crystal, space group, functional, density of states N(E) averaged over approximately E_F ± 0.2 eV [states/eV per atom], Voigt–Reuss–Hill shear modulus [GPa], isotropic Young's modulus in the Voigt–Reuss–Hill (VRH) scheme [GPa], elastic modulus C11 [GPa], elastic modulus C12 [GPa], elastic modulus C13 [GPa]
NiAgCu2In2, P3m1, GGA-PBEsol, 0.301, 39.48, 107.0, 201.8, 109.2, 66.32